Compound, Space group, Functional, Average volume per atom [Å³ per atom]
WHoO4Cl, C2/m, DFT (r2SCAN), 17.1
Sr3Ni4Ge4, I-43m, DFT (r2SCAN), 19.1
Au6SrGe2, P4/mmm, DFT (r2SCAN), 19.8
AuCu2F6, C2/c, r2SCAN+U, 14.8